When the platinum boride Pt4B [R-3m, rhombohedral] is calculated with MACE-MPA-0 (machine-learned potential), the formation energy is -0.16 eV per atom. We ran DFT (PBEsol) on SnGe4S3Te2(11-20) surface [R3m, rhombohedral] (film thickness 4.0 Å) and found that its surface energy is 0.23 J/m2. When an antimony substitutional on tin in magnesium thallium tin sulfide MgTl2SnS4 [I-42m, tetragonal] (1 out of 4) is calculated with GW (G0W0 from HSE06), the theoretical widest band gap in the vicinity of the Fermi level is 0.820 eV and the theoretical ε(lowest unoccupied) − ε(highest occupied) is 0.757 eV. We ran PET-OMat-S (machine-learned potential) on a (11-20)-oriented surface of Co-Pt-Ni compound CoPtNi5 [R3m, rhombohedral] (film thickness 3.8 Å) and found that its surface energy is 2.22 J/m2. When a (100)-oriented surface of barium titanium selenide Ba2TiSe4 [I4/mmm, tetragonal] (film thickness 12.3 Å) is calculated with HSE06 hybrid DFT (remark: doubtful: the cell's symmetry or starting geometry may have kept it from a lower structure), the CBM depth below vacuum is 4.17 eV. We ran optB88-vdW on the tantalum niobium molybdenum germanide TaNb2MoGe8 [Pm, monoclinic] and found that its N(E) within ~0.4 eV of EF is 0.482 states/eV per atom. We ran SevenNet-0 (machine-learned potential) on Ti2RhC [R-3m] and found that its V/N is 13.2 Å³/atom. We ran TASK on a manganese substitutional on tantalum in barium lanthanum tantalum oxide Ba2LaTaO6 [C2/m, monoclinic] (1 out of 4) and found that its total spin moment ms of the cell is 2 μ_B and its largest on-site spin moment is 2.934 μ_B. We ran HSE06 hybrid DFT on a neutral vanadium-on-tungsten antisite in V-W compound V3W [P4/mmm, tetragonal] (supercell size: 32 atoms) and found that its N(E) within ~0.4 eV of EF is 1.089 states/eV per atom. When the Ti-Cu-Ag compound TiCu2Ag6 [Immm, orthorhombic] is calculated with HSEsol (remark: doubtful: the run may have ended in a false, metastable or unconverged electronic or spin state), the net magnetic moment μ is 0.21 μ_B/atom. We ran MACE-MPA-0 (machine-learned potential) on the Mg-Zr-Sn compound MgZr2Sn [I4/mmm, tetragonal] and found that its isotropic shear modulus μ (Hill approximation) is 44.12 GPa, its Hill-averaged Young's modulus is 114.8 GPa, its elastic modulus C11 is 131.2 GPa, its elastic modulus C12 is 88.01 GPa, its elastic modulus C13 is 74.37 GPa and its elastic modulus C33 is 131.0 GPa. We ran GAM on a tungsten substitutional on vanadium in a sheet of vanadium platinum selenide VPtSe4 (1 out of 6) (remark: doubtful: the moment doesn't fit the electron count, so bands are partly filled on this k-mesh) and found that its total spin moment ms of the cell is 5.133 μ_B and its largest on-site spin moment is 1.476 μ_B. We ran r2SCAN meta-GGA on Ba2GeTe4 [P2_1/m, monoclinic] and found that its average nearest-neighbor distance around Ge (CN = 4) is 2.583 angstrom. When Ti substituting for Sc (next to 10 Cu and 8 Ni) in Sc2Ni5Cu5 [Pmmm] (1 in 4) is calculated with r2SCAN meta-GGA, the cell length a is 3.935 angstrom, the b is 4.769 angstrom, the c-axis lattice parameter is 8.221 angstrom, the ⟨d⟩ from the doped site to its 18 NNs is 2.960 angstrom and the lattice volume change on a per-atom basis is -1.108 %. We ran DFT (PBEsol) on CaPd2SiP [I4mm, tetragonal] and found that its formation energy is -0.92 eV per atom. When K2CuIrH6 [P-3m1] is calculated with vdW-DF3-opt1 (remark: doubtful: it includes the strain energy of another functional's geometry), the formation energy is -0.32 eV per atom. When MgHgTe2 [P-4m2] is calculated with HSE06 hybrid DFT, the theoretical widest band gap in the vicinity of the Fermi level is 1.416 eV and the theoretical ε(lowest unoccupied) − ε(highest occupied) is 1.416 eV. We ran r²SCAN+SOC on a (001)-oriented surface of hafnium niobium carbide Hf2Nb2C3 [C2/m, monoclinic] (film thickness 10.7 Å) (remark: doubtful: it includes the strain energy of another functional's geometry) and found that its surface energy is 2.40 J/m2. When the manganese germanide MnGe2 [Fmmm, orthorhombic] is calculated with HSE06 hybrid DFT, the N(E) within ~0.4 eV of EF is 0.386 states/eV per atom, the spin polarization near the Fermi level is -10.85 % and the largest on-site spin moment is 3.255 μ_B. We ran HISS+SOC on a slab cut parallel to the (100) plane of Sc-Au-Ag compound ScAuAg (thickness ≈ 9 Å, Zn substituted for the outermost Ag) and found that its theoretical band-gap energy is 0.00 eV. When a neutral titanium-site vacancy in Ti-Al compound TiAl2 [I4/mmm, tetragonal] (supercell size: 27 atoms) is calculated with r2SCAN meta-GGA, the mean radial displacement of the defect's first coordination shell (positive outward) is -0.012 angstrom and the maximum host-atom displacement is 0.018 angstrom. When a neutral cesium-site vacancy in cesium sodium tungsten fluoride Cs2NaWF6 [Fm-3m, cubic] (30-site supercell, all Δμ = 0 relative to the elemental phases) is calculated with r²SCAN+D3(BJ), the ΔEf is 1.50 eV. When the tungsten titanium molybdenum telluride W2TiMoTe8 [P-6m2, hexagonal] is calculated with rev-vdW-DF2, the N(E) within ~0.4 eV of EF is 0.247 states/eV per atom. When the Y-Pt-Al compound YPt2Al [R-3m, rhombohedral] is calculated with DFT (PBEsol), the formation energy is -1.09 eV per atom. When a neutral selenium-site vacancy (site 4 of 4) in tantalum niobium molybdenum selenide Ta2NbMoSe8 [Imm2, orthorhombic] (24-site supercell, all Δμ = 0 relative to the elemental phases) is calculated with r2SCAN meta-GGA (remark: doubtful: it includes the strain energy of another functional's geometry), the ΔEf is 2.77 eV. When In substituting for Sn (site 4 of 8) in AuCuSn2 [P3m1] (1 in 24) is calculated with PET-MAD-S 1.6 (machine-learned potential), the substitutional energy is -0.16 eV. When a neutral carbon-site vacancy in Hf4AuC2S [P-6m2, hexagonal] (supercell size: 32 atoms) is calculated with DFT (PBEsol), the N(E) within ~0.4 eV of EF is 0.449 states/eV per atom. We ran HSEsol on Na2CdSiSe4 [I-42m] and found that its V/N is 23.2 Å³/atom. We ran HSE06 hybrid DFT on the Mn-Ga-Al compound Mn6Ga5Al [Cmmm, orthorhombic] and found that its N(E) within ~0.4 eV of EF is 0.374 states/eV per atom, its spin polarization near the Fermi level is -39.35 % and its largest on-site spin moment is 3.758 μ_B. When a neutral chlorine-site vacancy (site 2 of 3) in TiN3Cl3 [P-1, triclinic] (28-site supercell, all Δμ = 0 relative to the elemental phases) is calculated with r²SCAN+D3(BJ), the ΔEf is 2.31 eV. We ran HSE06 hybrid DFT on a (100)-oriented surface of Nb-Sn compound Nb5Sn [Cmmm, orthorhombic] (film thickness 6.9 Å) and found that its N(E) within ~0.2 eV of EF is 0.778 states/eV per atom. When the Ru-Ir-Ni compound Ru5Ir2Ni3 [P3m1, trigonal] is calculated with MACE-MPA-0 (machine-learned potential), the bulk modulus is 288 GPa.